Formula; Symmetry; Method; Remark; Compression modulus [GPa]; experiment
SnTi2SiO8; Cmm2; SevenNet-0+D3(BJ) (machine-learned potential); -; 222; -
Ta2PtCu; P4/mmm; SevenNet-l3i5 (machine-learned potential); -; 189; -
Li5TiNAs2; P4/mmm; MACE-MPA-0 (machine-learned potential); -; 48; -
B1 PbSe; -; SevenNet-l3i5 (machine-learned potential); -; 46; bulk modulus = 54 GPa (cubic, from elastic constants)
simple cubic Bi; Pm-3m; PBE; -; 46; Bi (I, R-3m): bulk modulus = 31.5 GPa
LiAlBiNbO6; Pm; CHGNet 0.3.0 (machine-learned potential); doubtful: it relaxed to a cell whose proportions differ from the given one's by over 8%; 64; -
SrPbTi2O6; Amm2; SevenNet-l3i5+D3(BJ) (machine-learned potential); -; 115; -
Al; Fm-3m; PBEsol; -; 83; bulk modulus = 70 GPa (approximate)
fcc Pt; -; r2SCAN; -; 272; bulk modulus = 279 GPa
InGaAlAs3; P3m1; PBE; -; 57; -
Hf6GaPb; Pm-3; MACE-MPA-0 (machine-learned potential); -; 85; -
In4PAs2Sb; Cm; PET-MAD-S 1.6+D3(BJ) (machine-learned potential); -; 56; -
Sb2S3; R-3m; PBE+D3(BJ); -; 38; Sb2S3 (Pnma): bulk modulus = 26.9 GPa
Ge3S2Se; P-3m1; optB88-vdW; -; 62; -
W3Ag; P2/m; PET-OMAD-S (machine-learned potential); -; 254; -
NiRu; P4/mmm; PBEsol; -; 288; -